DFT results

formula & symmetry & case & observed & method & remark & result \\
\hline
TiRuAl & Amm2 & +3% uniaxial strain along [001], other dimensions held & - & r²SCAN & - & mean nearest-neighbor separation 2.587 Å; shortest Ti nearest-neighbour distance 2.656 Å; maximum distance from Ti to its first-shell neighbors 3.199 Å \\
NiZnCl6 & R-3 & - & - & GGA-PBEsol & - & electron band mass 1.11 m_0 \\
γ-GeTe & Pnma & at 4 GPa & GeTe (amorphous) at ambient pressure: optical gap = 0.7 eV (amorphous) & LAK & - & computed bandgap 0.00 eV \\
ordered Fe$_{2}$CoSn$_{0.25}$Ge$_{0.75}$ & No. 215 & - & - & HISS & - & D(E) averaged from about 0.4 eV below to about 0.4 eV above E$_{F}$ 0.385 states/eV per atom; electron spin polarization in an energy window around E$_{F}$ -50.90 %; maximum spin magnetic moment on a single atom 3.176 Bohr magnetons \\
Hf$_{2}$CoPd$_{9}$ & No. 123 & - & - & PET-OMat-S (machine-learned potential) & - & elastic stiffness constant C$_{44}$ 100.4 GPa; polycrystalline Poisson's ratio ν (Hill average) 0.304; longitudinal acoustic velocity (polycrystalline average) 4.648 km s⁻¹; polycrystalline transverse sound velocity 2.468 km s⁻¹; Debye temperature (elastic) 328.6 K \\
MgCd$_{2}$WN$_{4}$ & No. 121 & on the lattice of MgZn2WN4 & - & HSE & - & computed E$_{g}$^dir 3.921 eV \\
NiRhPdGa & F-43m & +1% biaxial strain in the (001) plane & - & GGA-PBEsol & - & cell volume per atom 13.1 Å3/atom \\
MgIr$_{2}$CoC & No. 123 & - & - & GGA-PBEsol & without LO-TO splitting & top zone-centre optical mode 539 cm⁻¹ \\
Ni4SnSi3 & Cmm2 & - & - & r²SCAN & - & enthalpy of formation -0.18 eV/atom \\
PbHfS$_{3}$ & No. 161 & - & - & PET-OMat-S (machine-learned potential) & - & structural energy difference relative to the Pm$\bar{3}$m form -171.1 meV per atom \\
n-butane (C$_{4}$H$_{10}$) & - & at 1 GPa & - & HSE06+BSE & - & E$_{B}$ of the lowest-lying direct exciton 1.783 eV; lowest bright exciton energy 7.588 eV; n(589 nm) with excitonic effects 1.650 \\
γ-Cu$_{9}$In$_{4}$ & - & at 10 GPa & - & GGA-PBEsol & - & cell volume per atom 13.3 Å3/atom \\
Ge$_{2}$SnSeTe$_{2}$ & No. 71 & - & - & r²SCAN & doubtful: it includes the strain energy of another functional's geometry & enthalpy of formation -0.11 eV/atom \\
BaSrHgGe & P4/nmm & - & - & r²SCAN & - & computed bandgap 0.00 eV \\
HfZrPtSe$_{6}$ & No. 8 & - & - & r²SCAN & - & computed bandgap 0.87 eV \\
Mg2CdZnTe4 & I-42m & - & - & PET-OMat-S+D3(BJ) (machine-learned potential) & - & enthalpy of formation -0.58 eV/atom \\